Simulation summary

Compound  Symmetry  Case  Theory  Remark  Result
monoclinic In₂Te (001)  C2/m, #12  12.4 Å slab  optPBE-vdW  -  average DOS within approximately ±0.2 eV of the Fermi level 0.248 states/eV per atom
trigonal Cd₄Hg₂Se₅Te  P3m1, #156  Ga_Hg center (site 2 of 2), on 1 of 6 sublattice sites  PET-OMat-S (machine-learned potential)  -  substitution energy E_sub -0.5 eV
monoclinic Sr₂PbC₃O₉  C2, #5  -  r2SCAN meta-GGA  -  calculated energy band gap 4.6 eV
WN2  P6422  (10-11) surface, 7.9 Å film  HISS  -  calculated smallest valence-to-conduction band gap at the same k-point 1.651 eV
orthorhombic IrCo₆Ni₅ (001)  Immm, #71  10.4 Å slab  DFT (PBEsol)  -  E_surf 2.8 J/m2
orthorhombic Rb₂MgClBr₃ (100)  Immm, #71  7.5 Å slab  HSE06 hybrid DFT  -  VBM depth below vacuum 6.2 eV
monoclinic HfVO₄ (100)  C2/m, #12  6.0 Å slab  vdW-DF-cx  -  total magnetic moment per atom 0.2 Bohr magnetons per atom
LaNi3Zn2  -  (110) film, about 12 Å thick (on the ordered crystal's own axes), with Co for the outermost Ni  HSE06 hybrid DFT  -  calculated energy band gap 0.0 eV
YFe₄Sn₆  -  (001)-cut slab, approximately 9 Å thick, indexed in the ordered unit cell, with Ge on the outermost Sn sites  DFT (PBEsol)  -  mean distance to the closest neighbouring atom 2.500 Å; separation of the outermost nuclei along the surface normal 8.755 Å; first-neighbor distance from a substitutional site to the film's host atoms 2.471 Å
tetragonal ScHfCo₂ (110)  P4/mmm, #123  4.4 Å slab  DFT-LDA  -  average DOS within approximately ±0.2 eV of the Fermi level 0.996 states/eV per atom; largest on-site spin moment 0.000 μ_B
Ba2HfZrO6  Fm-3m  -  HSEsol  -  calculated largest eigenvalue gap in the neighborhood of the Fermi level 4.806 eV; calculated occupied-unoccupied gap 4.806 eV
L21 YPd₂Sn (110)  -  7.1 Å slab  HISS  doubtful: it includes the strain energy of another functional's geometry  E_surf 1.1 J/m2
BiTaO4  P-1  Fe substituting for Ta (site 1 of 2), 1 in 4  DFT (PBEsol)  doubtful: the cell isn't fully relaxed  net μ_spin per cell 3 μ_B; largest on-site spin moment 2.018 μ_B
tetragonal Pt₂AuCu₉  P4/mmm, #123  -  r2SCAN meta-GGA  -  lattice parameter a 3.707 Å; cell parameter along the c axis 11.06 Å
Mg₂Ir₃Sb  -  (101̄0)-cut slab, approximately 8 Å thick, indexed in the ordered unit cell, with Zn on the outermost Mg sites  BEEF-vdW  -  average DOS within approximately ±0.2 eV of the Fermi level 0.628 states/eV per atom
CoI3  C2/m  -  HSE06 hybrid DFT  -  calculated largest eigenvalue gap in the neighborhood of the Fermi level 1.630 eV; calculated occupied-unoccupied gap 1.630 eV